Simulation summary

With PBEsol, we obtain for TaNb₂C₃ (Immm, No. 71) an E_f of -0.70 eV per atom. With PET-OMAD-S (machine-learned potential), we obtain for ordered PbSe₀.₂₅Te₀.₇₅ (R3̄m, No. 166) an E_f of -0.41 eV per atom. With PBE+D3(BJ), we obtain for ordered MoS₀.₇₅Se₁.₂₅ (P3m1, No. 156) (P3m1-ordered, unlike-pair fraction 15%) an E_f of -0.79 eV per atom. Calculations on ordered Ta₀.₂₅Nb₀.₇₅P (Cc, No. 9) (Cc-ordered, unlike-pair fraction 38%) with PBE yield an E_f of -1.02 eV per atom.